Sr2MgRhO6 (I4/m), (100) surface, 8.3 Å film / DFT-HSE06 (remark: not the ground state) / largest atomic spin magnetic moment: 1.121 μB
VSn<sub>2</sub>O<sub>6</sub> (C2/m) / r2SCAN+SOC / largest atomic spin magnetic moment: 1.023 μB / maximum magnitude of the site-projected orbital moment: 0.018 μB